[PET-MAD, in a cluster expansion on structures that the potential relaxed and DFT didn't] LaCuAl₃ (space group I4mm), pair: Al Cu (remark: not scaled to DFT): chemical ordering energy from a cluster expansion fitted to a machine-learning potential and rescaled to DFT = 69 meV/atom
[PET-OMATPES, in a cluster expansion on structures that the potential relaxed and DFT didn't] ZrMn₃Rh₄Ga₂ (space group R3̄m), pair: Ga Mn (remark: not scaled to DFT): chemical ordering energy from a cluster expansion fitted to a machine-learning potential and rescaled to DFT = 36 meV/atom